compound; space group; system; method; result
Cd2SSe; Cm; -0.5% biaxial strain in the (100) plane; PBE; "maximum first-shell Se–neighbour separation r_max 2.669 Å; (100) out-of-plane strain 0.571 %"
Li4TeSeO8; Amm2, no. 38; biaxially strained by +3% in the (001) plane; PBEsol; "maximum first-shell Se–neighbour separation r_max 1.677 Å; (001) out-of-plane strain -2.389 %"
W4SeS7; Cm; -2% biaxial strain in the (100) plane; r2SCAN+D3(BJ); "maximum first-shell Se–neighbour separation r_max 2.514 Å; (100) out-of-plane strain 0.798 %"
ZrSnGe2Se8; Pmm2, no. 25; under 8 GPa pressure; PBE+D3(BJ); "maximum first-shell Se–neighbour separation r_max 2.751 Å; volumetric change -13.13 %"
SnPb2SeTe2; Cm, no. 8; biaxially strained by -2.25% in the (100) plane; r2SCAN; "maximum first-shell Se–neighbour separation r_max 3.327 Å; (100) out-of-plane strain 2.013 %"
ZrSc2As2Se2; Pmmm, no. 47; biaxially strained by +1.5% in the (010) plane; PBEsol; "maximum first-shell Se–neighbour separation r_max 2.723 Å; (010) out-of-plane strain -0.390 %"
HgCd5S3Se3; Cm, no. 8; biaxially strained by +1% in the (001) plane; PBEsol; "maximum first-shell Se–neighbour separation r_max 2.651 Å; (001) out-of-plane strain -1.266 %"
Sn3S4Se2; Cm, no. 8; biaxially strained by -1.5% in the (001) plane; PBE+D3(BJ); "maximum first-shell Se–neighbour separation r_max 2.695 Å; (001) out-of-plane strain 1.361 %"
Sb2Se3; Pnma; +0.75% biaxial strain in the (100) plane; PBE+D3(BJ); "maximum first-shell Se–neighbour separation r_max 2.799 Å; (100) out-of-plane strain -0.676 %"
Cd3SeTe2; Imm2, no. 44; -; r2SCAN; maximum first-shell Se–neighbour separation r_max 2.695 Å
Mo3WSeTe7; Pm, no. 6; +0.5% [100] uniaxial strain; PBE+D3(BJ); "maximum first-shell Se–neighbour separation r_max 2.679 Å; mean ε_trans -0.170 %"
GaAsP2Se6; P21, no. 4; biaxially strained by -2% in the (100) plane; PBEsol; "maximum first-shell Se–neighbour separation r_max 2.566 Å; (100) out-of-plane strain 0.910 %"
In8Te3Se3S2; Pm, no. 6; biaxially strained by +1% in the (001) plane; r2SCAN+D3(BJ); "maximum first-shell Se–neighbour separation r_max 2.698 Å; (001) out-of-plane strain -0.795 %"
SnGe3SSe3; Pm, no. 6; -1.5% [001] uniaxial strain; rev-vdW-DF2; "maximum first-shell Se–neighbour separation r_max 2.832 Å; mean ε_trans 0.340 %"
BiSb3Se2Te4; Imm2; at 1.5 GPa; r2SCAN; "maximum first-shell Se–neighbour separation r_max 3.156 Å; volumetric change -3.490 %"
InGaAl2Se6; Cm; +2.4% biaxial strain in the (001) plane; r2SCAN; "maximum first-shell Se–neighbour separation r_max 2.726 Å; (001) out-of-plane strain -0.672 %"